Calculated properties

When orthorhombic intermetallic Fe$_{2}$Mn [No. 71] is calculated with MACE-MPA-0 (machine-learned potential) (remark: not the ground state), the average volume per atom is 10.7 Å^3/atom.